{"compound": "delafossite LaCuO₂", "space_group": "R3̄m, rhombohedral", "system": "-1.2% biaxial strain in the (0001) plane", "method": "SCAN+rVV10", "computed band gap [eV]": 2.88}
{"compound": "Tl₂H₂I₃Br", "space_group": "Fmm2, orthorhombic", "system": "+0.5% biaxial strain in the (001) plane", "method": "PET-MAD-S 1.6 (machine-learned potential)", "E_strained − E_unstrained [meV atom⁻¹]": 0.144, "avg. in-plane stress (+ = tension) [GPa]": 0.141}
{"compound": "PdSnSb", "space_group": "F4̄3m, cubic", "system": "on the lattice of NiSnSb", "method": "N12", "computed band gap [eV]": 0.00}
{"compound": "NaLiTa2S4", "space_group": "P-3m1", "system": "-0.5% biaxial strain in the (0001) plane", "method": "DFT (r2SCAN)", "remark": "without LO-TO splitting", "highest optical phonon frequency at Γ [cm-1]": 433}
{"compound": "CuGaC₄P₃N", "space_group": "R3m, rhombohedral", "method": "DFT (r2SCAN)", "volumetric mass density [g/cc]": 1.824, "mean nearest-neighbor separation [Å]": 1.543, "a-axis lattice constant [Å]": 9.509, "cell parameter along the c axis [Å]": 10.05, "average nearest-neighbor distance for nitrogen atoms [Å]": 1.154, "average nearest-neighbor distance for phosphorus atoms [Å]": 1.545}
{"compound": "Ti₂Mo₂Se₅Te₃", "space_group": "P3m1, trigonal", "system": "+1% biaxial strain in the (0001) plane", "method": "vdW-DF-cx", "DOS within ~0.4 eV of EF [states/eV per atom]": 0.386, "E_strained − E_unstrained [meV atom⁻¹]": 1.719, "avg. in-plane stress (+ = tension) [GPa]": 1.437}
{"compound": "B8 AlAs", "method": "DFT (r2SCAN)", "DOS within ~0.2 eV of EF [states/eV per atom]": 0.165, "mean carrier speed at the Fermi energy [10⁵ m/s]": 6.934, "E − EZB [meV atom⁻¹]": 319.3}
{"compound": "GaAlBN₃", "space_group": "Imm2, orthorhombic", "method": "DFT (PBEsol)", "computed band gap [eV]": 2.85}
{"compound": "W₃TiC₄", "space_group": "Pmm2, orthorhombic", "method": "DFT (PBEsol)", "E_form [eV/atom]": -0.22}
{"compound": "AsOF", "space_group": "P1̄, triclinic", "system": "at 8 GPa", "method": "r2SCAN+D3(BJ)", "b [Å]": 4.403, "cell parameter along the c axis [Å]": 4.599, "volumetric mass density [g/cc]": 5.010, "mean nearest-neighbor separation [Å]": 1.780, "minimum first-shell coordination distance d_min of F [Å]": 1.777, "longest F bond length in the first coordination shell [Å]": 1.777}
{"compound": "Co₂IrSi₃", "space_group": "P4/mmm, tetragonal", "method": "hybrid DFT (HSE06)", "stiffness matrix element C33 [GPa]": 536.0, "stiffness matrix element C44 [GPa]": 57.07, "isotropic Poisson ratio (VRH)": 0.369, "longitudinal sound velocity vl (polycrystalline) [km s⁻¹]": 6.133, "polycrystalline shear wave velocity [km s⁻¹]": 2.792, "θD from the mean sound velocity [K]": 419.2}
{"compound": "Cu₄SnPbS₆", "space_group": "Cm, monoclinic", "method": "DFT (PBEsol)", "bulk modulus B0 [GPa]": 74}